Simulation summary

La<sub>2</sub>Rh<sub>3</sub> [No. 43] was studied in DFT (r2SCAN), where its shortest Rh–Rh distance equals 2.60 angstrom and its minimum La–Rh interatomic distance equals 2.90 angstrom.